Formula & System & Method & Remark & Thermodynamic charge-state transition energy (-1/-2) from the valence band top of In$_{0.5}$Ga$_{0.5}$As [eV] & Depth of the (-1/-2) level below the In$_{0.5}$Ga$_{0.5}$As conduction band minimum [eV] & E(-1/-2) − E$_{V}$, with E$_{V}$ of amorphous Al$_{2}$O$_{3}$ [eV] & CTL (-1/-2) depth below the a-Al$_{2}$O$_{3}$ CBM [eV] \\
\hline
V_O near the Al$_{2}$O$_{3}$/In$_{0.5}$Ga$_{0.5}$As(110) interface & 0.8 Å into the amorphous Al2O3 from interface 2, the lower (110) face of In0.5Ga0.5As against Al2O3, at a site bonded to 2 Al + 1 Ga & HSE06 & one site in one model; one charge is only metastable; the glass itself may hold the carrier; includes a wider rearrangement of the stack; not converged with the cell's size; this method missed its lab check & 1.09 & -0.57 & 4.40 & 1.04 \\